Task: estimate the vdW-DF2 result for SrCuAsF (space group P4/nmm, No. 129).
Answer: average volume per atom 20.0 Å³/atom

Task: estimate the r2SCAN+SOC result for Mg2SnHg3Se3Te3 (space group Cm) (on the lattice of Mg2ZnHg3Se3Te3).
Answer: calculated min. direct gap 0.869 eV